Calculated properties

GW (G0W0 from LDA) gives wurtzite BeTe (space group P63mc) a calculated band-gap energy of 3.1 eV. Experiment gives BeTe (F-43m) a band gap of 2.8 eV. GGA-PBEsol predicts that Al2GaP2As (space group No. 44) has an E_f of -0.5 eV atom⁻¹. GGA-PBE gives Cs2LiGaCl6 (space group Fm-3m) a conduction-band effective mass of 0.49 m₀. PBE0 gives TiZrHf2Se8 (space group No. 82) (remark: doubtful: the step to a band edge, which was taken from another method's bands, may not hold here) a calculated band-gap energy of 1.6 eV.